Na2Ba2UO2S4 (P-1), +4.5% biaxial strain in the (001) plane, other dimensions held; DFT-HSE06; calculated E_g (direct): 2.646 eV
In2O7Si2 (Fd-3m), at 10 GPa; DFT-r2SCAN; calculated E_g (direct): 3.463 eV
F6GaSb (R-3); DD-r²SCANH; calculated E_g (direct): 7.309 eV
AlGaN3Sc (P3m1), +3.6% shear strain between [0001] and [11-20]; GW (G0W0@PBE); calculated E_g (direct): 3.177 eV
ordered CdSe0.5Te0.5 (P-4m2); rSCAN; calculated E_g (direct): 0.867 eV
PtSnTe6Zr (Cm); DFT-r2SCAN; calculated E_g (direct): 0.650 eV
CaI2PbSe2Tl2 (R3m), on the lattice of CaPbTl2Se2Br2; DFT (LDA); calculated E_g (direct): 1.230 eV
HKNaP (P3m1); DFT-PBEsol; calculated E_g (direct): 1.513 eV